Crystal & Theory & Remark & Reaction barrier measured from the adsorbed reactant [eV] \\
\hline
surface reaction CH$_{3}$N(C)CH$_{2}$CH$_{2}$N_ads → CH$_{3}$NCH$_{2}$CH$_{2}$N_ads + C$_{ads}$ at the Al/Ni-terminated (110) surface of NiAl & rev-vdW-DF2 & this method missed its lab check & 1.17 \\